{"formula": "2-atom Bi cluster on CH3-terminated Si(111), with one CH3 per top-layer Si atom", "case": "lowest heaped or upright form", "xc": "r²SCAN+rVV10", "closest Bi···Bi contact within the cluster [Å]": 2.66, "shortest bond length to surface H [Å]": 3.33, "Bader charge transfer from the cluster to the support (positive when the cluster loses electrons) [e]": 0.02, "sum of the Hirshfeld spin moments of the cluster atoms [μ_B]": 0.0, "adhesion energy of the cluster to the support, without cluster relaxation energy (positive = attractive) [eV]": 0.19}